Within N12, KInI$_{3}$ (space group R-3) is found to have a Θ$_{D}$ (elastic) of 97.28 K.